First-principles data

Compound  Case  Theory  Remark  Lowest segregation energy, referenced to a substitutional site in bulk Cu (negative values favour segregation) [eV]
ruthenium at the Σ13 (510)[001] symmetric tilt boundary of face-centered cubic Cu  1 solute atom per 0.98 nm²  GGA-PBEsol  the same calculation in r2SCAN missed its lab check  -0.18